Calculated properties

## Mg3Pt4Ga (P4/mmm, #123)
MACE-MPA-0 (machine-learned potential) results
C44: 70.39 GPa
Voigt-Reuss-Hill Poisson ratio ν_VRH: 0.318
v_L (polycrystal): 4.058 km/s
polycrystalline shear wave velocity: 2.098 km/s
Debye temperature (elastic): 279.6 K

## MgSnB4 (P6/mmm, #191)
PBEsol results
electronic density of states near the Fermi level (within about 0.2 eV): 0.265 states/eV per atom
Hill shear modulus: 68.03 GPa
modulus of elasticity (Hill average): 171.8 GPa
C11: 376.2 GPa
C12: 62.17 GPa
C13: 80.23 GPa